When HfVS2Se2 in C2/m, #12 is calculated with rVV10, the density of states within about 0.2 eV of the Fermi level is 0.469 states/eV per atom, the spin polarisation near the Fermi level is 83.35 % and the largest spin moment on one atom is 1.143 μB.
We ran SG4 on La4NiIn3 in Pmm2, #25 and found that its density of states within about 0.2 eV of the Fermi level is 0.968 states/eV per atom.
We ran LDA (VWN) on TiTe2 in P63mc and found that its density of states within about 0.2 eV of the Fermi level is 0.530 states/eV per atom.
When AlNiCu2 in Pmm2, #25 (on the lattice of IrNiCu2) is calculated with DFT-HSE06, the density of states within about 0.2 eV of the Fermi level is 0.328 states/eV per atom and the mean Fermi velocity is 7.529 10⁵ m/s.